First-principles data

[the study of doping limits (r2SCAN, against HSE06's band edges)] beta-WSi2: n-type doping limit below the conduction band minimum = 0.361 eV, p-type dopability limit above the valence band edge = -2.07 eV
[the study of doping limits (r2SCAN, against HSE06's band edges)] BeMgTe2 (I-42d): n-type doping limit below the conduction band minimum = 0.62 eV, p-type dopability limit above the valence band edge = -0.29 eV, higher of the two doping limits, each measured into the gap from its band edge = 0.62 eV
[the study of doping limits (r2SCAN, against HSE06's band edges)] In2GeSe (I-42d): n-type doping limit below the conduction band minimum = -0.756 eV, p-type dopability limit above the valence band edge = 0.38 eV
[the study of doping limits (r2SCAN+rVV10, against HSE06's band edges)] SnZnCuAgTe4 (I-4): n-type doping limit below the conduction band minimum = 0.184 eV, p-type dopability limit above the valence band edge = -0.12 eV
[the study of doping limits (r2SCAN, against HSE06's band edges)] RbBePO4 (Pna21): n-type doping limit below the conduction band minimum = 1.44 eV
[the study of doping limits (r2SCAN, against HSE06's band edges)] Sr2Mg(BO3)2 (C2/m): n-type doping limit below the conduction band minimum = 1.49 eV, p-type dopability limit above the valence band edge = 0.55 eV
[the study of doping limits (r2SCAN, against HSE06's band edges)] K2B2Se7 (C2/c): n-type doping limit below the conduction band minimum = 0.71 eV
[the study of doping limits (r2SCAN+rVV10, against HSE06's band edges)] zinc-blende CdS: n-type doping limit below the conduction band minimum = -0.87 eV, p-type dopability limit above the valence band edge = -0.08 eV, higher of the two doping limits, each measured into the gap from its band edge = -0.08 eV
[the study of doping limits (r2SCAN, against HSE06's band edges)] pyrochlore Ta2Pb2O7: n-type doping limit below the conduction band minimum = 1.20 eV, p-type dopability limit above the valence band edge = 2.31 eV
[the study of doping limits (r2SCAN, against HSE06's band edges)] orthorhombic LuLaO3: n-type doping limit below the conduction band minimum = 1.07 eV, p-type dopability limit above the valence band edge = 0.67 eV
[the study of doping limits (r2SCAN, against HSE06's band edges)] ZnNa2O2 (P21/c): n-type doping limit below the conduction band minimum = -0.33 eV, p-type dopability limit above the valence band edge = 0.54 eV
[the study of doping limits (r2SCAN+rVV10, against HSE06's band edges)] BaGe2O5 (Cmce): n-type doping limit below the conduction band minimum = -0.15 eV, p-type dopability limit above the valence band edge = 1.13 eV, lower of the two doping limits, each measured into the gap from its band edge = -0.15 eV